First-principles data

According to vdW-DF2, TiMgK2Te4 (I-42m, No. 121) (remark: without LO-TO splitting) has a top optical phonon of 264 cm⁻¹.

At the HSE06 level, Fe3Pt2Pd (P4/mmm) shows a density of states within about 0.4 eV of the Fermi level of 0.417 states/eV per atom, a spin polarisation near the Fermi level of -56.95 % and a largest spin moment on one atom of 3.525 μB.

According to r²SCAN, CGe2Si5 (R3m, No. 160) has a theoretical band gap of 0.00 eV.

According to PBEsol, K2NaLiZn2Te4 (C222) has a lowest optical phonon at the zone centre (negative if imaginary) of 49.85 cm⁻¹, a mean electronic relative permittivity of 6.471 and a long-wavelength refractive index (mean over directions) of 2.544.

At the LDA level, Ta2Li (P21/m) (at 20 GPa) shows a volume of 14.2 Å³ per atom.

According to r2SCAN+rVV10, WMo2STe3Se2 (Cm) has a density of 7.523 g/cm³, a mean distance to the nearest neighbour of 2.551 Å, a lattice constant a of 17.54 Å, a lattice constant b of 3.395 Å, a lattice constant c of 7.209 Å and a β of the conventional cell of 102.7 °.

At the SevenNet-0 (machine-learned potential) level, MoTiNb2 (Fm-3m, No. 225) shows a lowest optical phonon at the zone centre (negative if imaginary) of 57.68 cm⁻¹.

At the HSE06 level, Ag2InGaSe2Te2 (C2) shows a shortest distance from Se to its first shell of neighbours of 2.445 Å and a longest distance from Se to its first shell of neighbours of 2.740 Å.

According to r²SCAN, ZnRh2In (Fm-3m) has a density of 10.76 g/cm³, a mean distance to the nearest neighbour of 2.685 Å, a lattice constant a of 6.200 Å and a mean distance from the Zn site to its 8 nearest neighbours of 2.685 Å.

At the EAM (force field) level, gamma-CuTi (P4/nmm, No. 129) (-3% equibiaxial strain in (110)) shows an energy relative to the unstrained cell of 20.26 meV/atom and a mean in-plane stress, positive in tension of -7.844 GPa.

At the LDA level, AlW2 (I4/mcm, No. 140) shows a volume of 14.8 Å³ per atom.

At the AM05 level, GaTi6As2 (P-62m, No. 189) shows a volume of 15.7 Å³ per atom.